First-principles data

According to HSE06, ordered Mg0.5Zn0.5S0.75Te0.25 (space group Amm2) (at 3 GPa) has a distance from sulfur to the furthest atom in its first coordination sphere of 2.475 Å and a (V − V0)/V0 of -4.657 %.

At the MS-PBEl level, chalcopyrite CuBSe2 (+3% uniaxial strain along [110], other dimensions held) shows a computed band gap Eg of 1.7 eV.

According to r²SCAN, Cd2SnSeS3 (space group Cm) has an electron band mass of 0.23 m0.

According to HSE06, rock-salt InAs (space group Fm-3m) (+2% biaxial strain in the (001) plane) has a lowest Γ-point phonon frequency excluding acoustic modes (imaginary reported as negative) of 76.82 1/cm.

At the rev-vdW-DF2 level, Rb3TlCl4 (space group I4/mmm) shows a harmonic mean of the directional hole effective masses of 0.675 m0, a Voigt–Reuss–Hill shear modulus of 8.60 GPa, a Young's modulus E in the Hill approximation of 22.29 GPa, a single-crystal elastic constant C11 of 44.48 GPa and a single-crystal elastic constant C12 of 5.12 GPa.

According to r²SCAN, ordered Ga2.5Al0.5As2Bi (space group P3m1) (remark: without LO-TO splitting) has a highest phonon wavenumber at q = 0 (without LO–TO splitting) of 325 1/cm.

According to EAM (force field), Ta2CoAl3 (space group R-3m) (remark: doubtful: it relaxed to a cell whose proportions differ from the given one's by over 8%) has a single-crystal elastic constant C44 of 34.60 GPa, an isotropic Poisson ratio (VRH) of 0.368, a longitudinal sound velocity vl (polycrystalline) of 4.489 km/s, a S-wave velocity of the polycrystalline material of 2.050 km/s and a Debye temperature from elastic constants of 273.1 K.

According to PET-OMat-S (machine-learned potential), RbLiTe (space group P4/nmm) has a Voigt–Reuss–Hill shear modulus of 10.53 GPa, a Young's modulus E in the Hill approximation of 26.34 GPa, a single-crystal elastic constant C11 of 34.27 GPa, a single-crystal elastic constant C12 of 9.10 GPa, a single-crystal elastic constant C13 of 11.29 GPa and a single-crystal elastic constant C33 of 27.14 GPa.

At the mTASK level, SrPbCdO2Br2 (space group Cm) (on the lattice of BaPbCdO2Br2) shows a computed band gap Eg of 4.5 eV.

According to HSE06, Ga2O3 (gallium(III) oxide) (space group Pbcn) (+1% biaxial strain in the (010) plane, other dimensions held) has a computed band gap Eg of 4.1 eV. In the lab, unstrained Ga2O3 (monoclinic, C2/m) shows a band gap of 4.9 eV.

At the MGGAC level, MgVO2 (space group C2/m) shows an electron band mass of 1.22 m0.

At the PBEsol level, TiWB (space group Cmcm) shows an intrinsic resistivity at 300 K of 12 μΩ cm.

At the MACE-MPA-0 (machine-learned potential) level, CdCu2ZnO4 (space group P-42m) shows a ΔHf of -0.9 eV atom⁻¹.

At the r²SCAN level, Ga2Al2N3As (space group P3m1) (+3% biaxial strain in the (0001) plane, other dimensions held) (remark: without LO-TO splitting) shows a highest phonon wavenumber at q = 0 (without LO–TO splitting) of 690 1/cm.

At the PET-OMat-S (machine-learned potential) level, ordered InP0.8As0.2 (space group R3m) shows a Voigt–Reuss–Hill shear modulus of 29.81 GPa, a Young's modulus E in the Hill approximation of 75.92 GPa, a single-crystal elastic constant C11 of 101.7 GPa, a single-crystal elastic constant C12 of 36.65 GPa, a single-crystal elastic constant C13 of 29.11 GPa and a single-crystal elastic constant C33 of 109.3 GPa.

At the PBEsol level, ThCr2Si2-type SrCo2Si2 (space group I4/mmm) (+1% biaxial strain in the (001) plane) shows a lowest Γ-point phonon frequency excluding acoustic modes (imaginary reported as negative) of 160.9 1/cm.